Relaxed structures from a DFT study of P on In's site next to P on In's site in InP (F-43m)

They can include metastable forms, forms that only their symmetry keeps from distorting, and reference structures, such as a clean host or a free molecule. Many lattices were held, and may come from another functional. Learned potentials proposed many of the starting structures, and made any amorphous part.

A supercell with the defect (106 In and 110 P atoms, charge +2), relaxed in r2SCAN:
216
Lattice="0 0 17.7201 0 17.7203 0 -17.7203 0 0" pbc="T T T"
In -11.81 0.01 0.014
In -11.822 5.892 0.002
In -0.003 5.935 0.014
In -14.756 8.861 0
In -5.899 17.718 -0.001
P -17.634 0.127 0.131
In -2.918 2.942 0.079
P -1.259 16.504 1.347
P -7.356 10.39 1.445
P -1.456 10.398 1.408
P -4.252 13.391 1.367
P -13.336 16.26 1.447
P -16.423 1.452 1.452
P -10.324 1.479 1.481
P -4.449 1.486 1.486
P -13.322 4.405 1.486
P -7.381 4.44 1.473
P -1.487 4.48 1.502
P -16.241 7.401 1.48
P -10.338 7.39 1.464
P -4.435 7.409 1.461
P -13.299 10.354 1.469
P -16.255 13.314 1.453
P -10.366 13.307 1.455
P -7.373 16.239 1.462
In -2.918 0.08 2.943
In -11.807 8.877 2.942
In -5.918 8.888 2.936
In -0.002 8.902 2.923
In -14.77 11.83 2.943
In -8.862 11.841 2.927
In -2.932 11.839 2.92
In -17.665 14.823 2.932
In -11.84 14.778 2.936
In -5.835 14.775 2.882
In -14.795 17.708 2.942
In -11.806 2.955 2.956
In -5.929 2.97 2.972
In -0.07 3.02 3.02
In -14.765 5.926 2.957
In -8.861 5.919 2.952
In -2.986 5.949 2.971
In -8.847 17.715 2.954
P -13.322 1.484 4.407
P -7.381 1.47 4.441
P -16.226 4.434 4.437
P -10.332 4.43 4.434
P -4.434 4.436 4.439
P -13.28 7.395 4.426
P -7.378 7.397 4.421
P -1.466 7.406 4.414
P -16.244 10.352 4.416
P -10.324 10.353 4.412
P -4.417 10.364 4.398
P -13.294 13.297 4.423
P -7.351 13.322 4.374
P -1.466 13.35 4.377
P -10.344 16.243 4.413
P -4.376 16.258 4.377
P -1.485 1.5 4.481
P -16.238 16.263 4.458
In -11.821 -0.001 5.891
In -0.001 0.01 5.935
In -8.861 2.948 5.922
In -14.765 2.954 5.929
In -11.811 5.91 5.91
In -5.921 5.909 5.91
In -0.011 5.903 5.904
In -14.766 8.87 5.899
In -8.865 8.863 5.897
In -2.963 8.864 5.888
In -11.803 11.82 5.897
In -5.923 11.82 5.875
In -0.004 11.839 5.872
In -14.751 14.765 5.918
In -8.847 14.77 5.888
In -2.95 14.776 5.899
In -5.882 17.711 5.892
In -2.985 2.967 5.952
P -16.241 1.477 7.403
P -10.338 1.46 7.393
P -4.435 1.459 7.411
P -13.279 4.425 7.395
P -7.379 4.42 7.398
P -1.466 4.412 7.408
P -16.234 7.369 7.369
P -10.333 7.384 7.385
P -4.425 7.376 7.378
P -13.282 10.344 7.376
P -7.386 10.343 7.37
P -1.474 10.34 7.352
P -16.241 13.286 7.37
P -10.343 13.308 7.381
P -4.448 13.3 7.353
P -13.282 16.245 7.388
P -7.369 16.244 7.386
P -1.481 16.243 7.386
In -5.924 8.844 8.844
In -0.013 8.83 8.83
In -8.871 11.816 8.847
In -2.998 11.785 8.808
In -0.004 14.751 8.837
In -14.756 -0.002 8.862
In -11.806 2.941 8.877
In -5.918 2.935 8.888
In -0.003 2.921 8.903
In -14.766 5.899 8.869
In -8.865 5.897 8.865
In -2.963 5.886 8.865
In -11.818 8.857 8.86
In -14.761 11.817 8.852
In -11.83 14.764 8.888
In -5.894 14.766 8.875
In -8.861 17.702 8.891
In -2.948 17.707 8.881
P -13.282 7.374 10.346
P -7.386 7.369 10.343
P -1.474 7.351 10.341
P -16.229 10.296 10.297
P -10.339 10.337 10.338
P -4.448 10.321 10.322
P -7.399 13.296 10.332
P -1.5 13.253 10.27
P -16.242 16.218 10.316
P -7.356 1.442 10.39
P -1.456 1.406 10.401
P -13.299 1.468 10.355
P -16.245 4.416 10.352
P -10.324 4.411 10.355
P -4.418 4.396 10.365
P -13.334 13.297 10.383
P -10.37 16.245 10.38
P -4.387 16.22 10.38
In -0.088 11.7 11.7
In -14.77 2.943 11.83
In -8.862 2.924 11.841
In -2.932 2.919 11.84
In -11.802 5.896 11.822
In -5.924 5.873 11.821
In -0.005 5.872 11.84
In -8.871 8.846 11.817
In -2.999 8.806 11.786
In -14.762 8.851 11.818
In -11.813 11.815 11.816
In -5.941 11.789 11.79
In -2.93 14.677 11.814
In -8.865 14.766 11.83
In -14.833 14.769 11.863
In -17.675 17.635 11.86
In -11.886 17.694 11.871
In -5.839 17.706 11.873
P -16.255 1.453 13.314
P -10.366 1.453 13.308
P -13.293 4.421 13.299
P -7.352 4.373 13.324
P -16.241 7.369 13.287
P -10.343 7.38 13.311
P -4.449 7.351 13.301
P -7.398 10.33 13.297
P -1.5 10.269 13.253
P -13.333 10.381 13.298
P -16.478 13.262 13.262
P -10.361 13.306 13.309
P -4.462 13.272 13.272
P -7.375 16.246 13.303
P -4.253 1.366 13.392
P -1.466 4.376 13.352
P -1.267 15.938 13.408
P -13.422 16.255 13.391
P -17.61 14.612 14.619
In -2.932 11.812 14.676
In -17.665 2.929 14.826
In -11.839 2.934 14.781
In -5.835 2.881 14.777
In -14.751 5.916 14.767
In -8.847 5.887 14.774
In -2.949 5.898 14.776
In -0.004 8.837 14.752
In -11.83 8.887 14.768
In -5.895 8.873 14.769
In -8.863 11.827 14.769
In -14.833 11.862 14.767
In -11.858 14.777 14.779
In -5.907 14.763 14.764
In -8.87 17.71 14.773
In -2.726 17.57 14.877
In -14.941 17.691 14.921
P -1.269 13.4 15.942
P -7.373 1.461 16.24
P -10.345 4.412 16.246
P -13.282 7.387 16.247
P -7.371 7.385 16.248
P -1.48 7.385 16.244
P -16.241 10.315 16.219
P -10.369 10.378 16.248
P -4.387 10.378 16.221
P -7.375 13.301 16.248
P -10.357 16.243 16.246
P -4.398 16.239 16.239
P -13.334 1.445 16.264
P -4.376 4.377 16.258
P -16.239 4.458 16.265
P -13.422 13.389 16.256
P -16.744 16.405 16.4
P -1.259 1.343 16.507
In -17.675 11.855 17.639
In -2.726 14.876 17.569
In -14.794 2.942 17.708
In -8.847 2.953 17.717
In -5.883 5.89 17.713
In -8.861 8.89 17.709
In -2.948 8.878 17.708
In -11.885 11.871 17.696
In -5.838 11.872 17.707
In -8.87 14.772 17.712
In -14.944 14.921 17.687
